First-principles data

## antipolar o-Hf$_{0.5}$Zr$_{0.5}$O$_{2}$ (100) film (Pbca, freestanding, 6 cation layers thick), hkl relative to a 10.0 Å × 5.2 Å × 5.1 Å cell, alternating Hf and Zr cation planes, each surface covered with 1 H$_{2}$O per 27 Å² cell
PBEsol on r²SCAN+rVV10 geometries results
remark: not checked against measurements
excess energy over the bulk monoclinic (P21/c) polymorph and free H$_{2}$O molecules at 0 K: 241.8 meV per cation
polymorph energy of the bulk from which the slab was cut, measured from the monoclinic (P21/c) bulk: 40.9 meV per cation